We ran PBEsol on r²SCAN geometries on N on O's site (1.5 Å into the monoclinic HfO2(010) from the electrode's outer plane; nearest its centre are N at 0.0 Å, Ti at 1.8 Å and Ti at 2.0 Å) in a stack of TiN(001)/monoclinic HfO₂(010)/TiN(001) capacitor with excess oxygen (7.5 atoms/nm²) (remark: atoms' shifts narrowly missed their lab check; one small model of the interface; includes a wider rearrangement of the stack) and found that its initial-state Ti 2p XPS shift produced by the defect at a single atomic site 1.8 Å from its center is -1.36 eV, its initial-state Ti 2p XPS shift produced by the defect at a single atomic site 2.0 Å from its center is -0.47 eV, its initial-state Hf 4f XPS shift produced by the defect at a single atomic site 2.1 Å from its center is -0.01 eV, its initial-state N 1s XPS shift produced by the defect at a single atomic site 2.6 Å from its center is -0.05 eV, its initial-state O 1s XPS shift produced by the defect at a single atomic site 2.6 Å from its center is -0.08 eV and its initial-state O 1s XPS shift produced by the defect at a single atomic site 2.7 Å from its center is 0.01 eV.